DFT results

Compound; Space group; Theory; Result; observed
cubic Sr₂Si; Fm3̄m; r2SCAN; net magnetic moment μ 0.0 μB per atom; -
NaK₃P₂O₆F₂; P3̄m1; r2SCAN; compression modulus 38 GPa; -
Cu₅Ba₁₀O₁₇; P1̄; r2SCAN; "elastic shear modulus 38 GPa; Young modulus 99 GPa"; -
wurtzite LiCl; -; r2SCAN+rVV10; energy of the rocksalt phase relative to this phase -19 meV per atom; -
murdochite-type MnMg₆O₈; -; r2SCAN+U; compression modulus 152 GPa; -
ZrGe₃; Cmcm; r2SCAN; "elastic shear modulus 73 GPa; Young modulus 179 GPa"; -
Ba2HOI; P3m1; HSE06; calculated E_gap 4.5 eV; -
Ga2SnTe; I-42d; HSE06; E_form -0.2 eV/atom; -
orthorhombic SnMgN₂; -; DD-r2SCANH with spin-orbit coupling; lowest direct band-to-band transition energy minus band gap in DD-r2SCANH 0.00 eV; -
HfTe; Pnma; r2SCAN; calculated E_gap 0.0 eV; -
Bi₂Ba₂O₅; P2₁/c; r2SCAN; E_form -2.1 eV/atom; -
Rh₂ZnO₄; Fd3̄m; HSE06; calculated E_gap 2.9 eV; band gap = 2.2 eV (spinel, approximate value)
ZnRb₃H₅; I4/mcm; r2SCAN; compression modulus 16 GPa; -
ordered Hg₀.₇₅Zn₀.₂₅Te; I4̄2m; r2SCANh; calculated E_gap 0.5 eV; -
IrIn2; Fm-3m; r2SCAN; compression modulus 121 GPa; -
GaVTiC; P6₃mc; r2SCAN; net magnetic moment μ 0.0 μB per atom; -